At the PBEsol+DMFT level, HfMoPt4 (space group #47) shows a long-time d-shell moment in the paramagnet (maximum over sites) of 0.134 μB, a largest instantaneous d-shell magnetic moment of 1.795 μB and a quasiparticle mass enhancement factor m*/mb of 1.055.
At the PBEsol+DMFT level, TiTaNbRu3 (space group #99) shows a long-time d-shell moment in the paramagnet (maximum over sites) of 0.146 μB, a largest instantaneous d-shell magnetic moment of 1.742 μB and a quasiparticle mass enhancement factor m*/mb of 1.148.
At the PBEsol+DMFT level, TiAl2 (space group #65) shows a long-time d-shell moment in the paramagnet (maximum over sites) of 0.122 μB, a largest instantaneous d-shell magnetic moment of 1.651 μB and a quasiparticle mass enhancement factor m*/mb of 1.154.
According to PBEsol+DMFT, Ti6O (space group #162) (uniaxial [11-20] strain of -1%) has a long-time d-shell moment in the paramagnet (maximum over sites) of 0.116 μB, a largest instantaneous d-shell magnetic moment of 1.649 μB and a quasiparticle mass enhancement factor m*/mb of 1.242.
According to PBEsol+DMFT, NbRuSi2 (space group #129) has a long-time d-shell moment in the paramagnet (maximum over sites) of 0.112 μB, a largest instantaneous d-shell magnetic moment of 1.720 μB and a quasiparticle mass enhancement factor m*/mb of 1.122.
According to PBEsol+DMFT, FePt2Zn (space group #123) has a long-time d-shell moment in the paramagnet (maximum over sites) of 2.778 μB and a largest instantaneous d-shell magnetic moment of 2.941 μB.
At the PBEsol+DMFT level, HfTaNbC3 (space group #44) shows a long-time d-shell moment in the paramagnet (maximum over sites) of 0.000 μB, a largest instantaneous d-shell magnetic moment of 1.653 μB and a quasiparticle mass enhancement factor m*/mb of 1.026.
According to PBEsol+DMFT, NiZn2Si (space group #139) has a long-time d-shell moment in the paramagnet (maximum over sites) of 0.066 μB, a largest instantaneous d-shell magnetic moment of 0.931 μB and a quasiparticle mass enhancement factor m*/mb of 1.129.
According to PBEsol+DMFT, W2Mo2Si7Ge (space group #107) (at 4.5 GPa) has a long-time d-shell moment in the paramagnet (maximum over sites) of 0.000 μB, a largest instantaneous d-shell magnetic moment of 1.665 μB and a quasiparticle mass enhancement factor m*/mb of 1.030.
At the PBEsol+DMFT level, CdMnSn (space group #129) (remark: not the ground state) shows a long-time d-shell moment in the paramagnet (maximum over sites) of 3.424 μB and a largest instantaneous d-shell magnetic moment of 3.579 μB.
At the PBEsol+DMFT level, Mo2RhPt (space group Pmmm) shows a long-time d-shell moment in the paramagnet (maximum over sites) of 0.116 μB, a largest instantaneous d-shell magnetic moment of 1.771 μB and a quasiparticle mass enhancement factor m*/mb of 1.126.
According to PBEsol+DMFT, CaLa2Co2 (space group #10) has a long-time d-shell moment in the paramagnet (maximum over sites) of 0.370 μB, a largest instantaneous d-shell magnetic moment of 1.491 μB and a quasiparticle mass enhancement factor m*/mb of 1.385.
According to PBEsol+DMFT, TiAu3 (space group #69) has a long-time d-shell moment in the paramagnet (maximum over sites) of 0.385 μB, a largest instantaneous d-shell magnetic moment of 1.690 μB and a quasiparticle mass enhancement factor m*/mb of 1.311.
According to PBEsol+DMFT, MgScIrRh (space group #216) has a long-time d-shell moment in the paramagnet (maximum over sites) of 0.032 μB, a largest instantaneous d-shell magnetic moment of 1.104 μB and a quasiparticle mass enhancement factor m*/mb of 1.037.
At the PBEsol+DMFT level, CsNaPdO2 (space group #12) shows a long-time d-shell moment in the paramagnet (maximum over sites) of 0.025 μB and a largest instantaneous d-shell magnetic moment of 0.821 μB.
According to PBEsol+DMFT, PdAu4Sn (space group #12) has a long-time d-shell moment in the paramagnet (maximum over sites) of 0.013 μB, a largest instantaneous d-shell magnetic moment of 0.630 μB and a quasiparticle mass enhancement factor m*/mb of 1.007.
At the PBEsol+DMFT level, TiAg (space group Pmma) shows a long-time d-shell moment in the paramagnet (maximum over sites) of 0.679 μB, a largest instantaneous d-shell magnetic moment of 1.798 μB and a quasiparticle mass enhancement factor m*/mb of 1.648.
At the PBEsol+DMFT level, V2S3Se (space group #6) shows a long-time d-shell moment in the paramagnet (maximum over sites) of 0.493 μB, a largest instantaneous d-shell magnetic moment of 1.822 μB and a quasiparticle mass enhancement factor m*/mb of 1.501.
According to PBEsol+DMFT, MnIrCoGe (space group #216) (at 9 GPa) has a long-time d-shell moment in the paramagnet (maximum over sites) of 3.513 μB and a largest instantaneous d-shell magnetic moment of 3.676 μB.
According to PBEsol+DMFT, YRu2GeSi (space group #107) has a long-time d-shell moment in the paramagnet (maximum over sites) of 0.073 μB, a largest instantaneous d-shell magnetic moment of 1.436 μB and a quasiparticle mass enhancement factor m*/mb of 1.086.
At the PBEsol+DMFT level, Co5NiAl2 (space group #139) shows a long-time d-shell moment in the paramagnet (maximum over sites) of 0.729 μB, a largest instantaneous d-shell magnetic moment of 1.553 μB and a quasiparticle mass enhancement factor m*/mb of 2.171.
At the PBEsol+DMFT level, Ti2AlO (space group P63/mmc) shows a long-time d-shell moment in the paramagnet (maximum over sites) of 0.161 μB, a largest instantaneous d-shell magnetic moment of 1.604 μB and a quasiparticle mass enhancement factor m*/mb of 1.249.
According to PBEsol+DMFT, SrCuNiP2 (space group I-4m2) has a long-time d-shell moment in the paramagnet (maximum over sites) of 0.071 μB, a largest instantaneous d-shell magnetic moment of 0.954 μB and a quasiparticle mass enhancement factor m*/mb of 1.198.
At the PBEsol+DMFT level, HfZr2VN4 (space group #10) shows a long-time d-shell moment in the paramagnet (maximum over sites) of 1.837 μB and a largest instantaneous d-shell magnetic moment of 2.366 μB.
At the PBEsol+DMFT level, TaVGa (space group Imma) (-1% biaxial strain in the (100) plane) shows a long-time d-shell moment in the paramagnet (maximum over sites) of 0.224 μB, a largest instantaneous d-shell magnetic moment of 1.865 μB and a quasiparticle mass enhancement factor m*/mb of 1.170.
According to PBEsol+DMFT, TiRh5 (space group Cmmm) has a long-time d-shell moment in the paramagnet (maximum over sites) of 0.118 μB, a largest instantaneous d-shell magnetic moment of 1.545 μB and a quasiparticle mass enhancement factor m*/mb of 1.190.
According to PBEsol+DMFT, TaRhCoCu (space group #216) has a long-time d-shell moment in the paramagnet (maximum over sites) of 0.121 μB, a largest instantaneous d-shell magnetic moment of 1.444 μB and a quasiparticle mass enhancement factor m*/mb of 1.218.
At the PBEsol+DMFT level, K2BiRuO6 (space group Fm-3m) shows a long-time d-shell moment in the paramagnet (maximum over sites) of 1.347 μB and a largest instantaneous d-shell magnetic moment of 2.056 μB.
At the PBEsol+DMFT level, TiS (space group P63/mmc) (+4.5% shear strain between [11-20] and [1-100]) shows a long-time d-shell moment in the paramagnet (maximum over sites) of 0.195 μB, a largest instantaneous d-shell magnetic moment of 1.621 μB and a quasiparticle mass enhancement factor m*/mb of 1.279.
According to PBEsol+DMFT, Pt3Pd (space group Pm-3m) (on the lattice of Pt3Ag) has a long-time d-shell moment in the paramagnet (maximum over sites) of 0.115 μB, a largest instantaneous d-shell magnetic moment of 0.795 μB and a quasiparticle mass enhancement factor m*/mb of 1.059.
At the PBEsol+DMFT level, Ti2InC MAX phase (uniaxial [0001] strain of -1.5%) shows a long-time d-shell moment in the paramagnet (maximum over sites) of 0.066 μB, a largest instantaneous d-shell magnetic moment of 1.557 μB and a quasiparticle mass enhancement factor m*/mb of 1.114.
According to PBEsol+DMFT, CoGaS (space group #31) has a long-time d-shell moment in the paramagnet (maximum over sites) of 0.180 μB, a largest instantaneous d-shell magnetic moment of 1.408 μB and a quasiparticle mass enhancement factor m*/mb of 1.302.